HCOO_ad on the ruthenium (10-15) facet already bearing Cp ligands at a surface density of 1.8 nm⁻², in-plane cell area 1.69 nm² by optB88-vdW//rev-vdW-DF2 (remark: the same calculation in rev-vdW-DF2 missed its lab check on clean surfaces; the clean surface's cell may differ in width) => ΔΔE_ads vs. clean surface (positive = weaker binding) -0.17 eV